Calculated properties

Σ3 (111̄)/(1̄1̄5)[11̄0] asymmetric tilt boundary in a diamond-cubic C bicrystal; r2SCAN meta-GGA (remark: from thin grains and few k-points, so it can be tenths of an eV off; the two grains' band edges are offset, which narrows the gap; a lower structure may exist; the boundary was relaxed in a higher electronic state); highest occupied eigenvalue relative to the bulk VBM -0.10 eV; lowest empty level relative to the bulk CBM -2.56 eV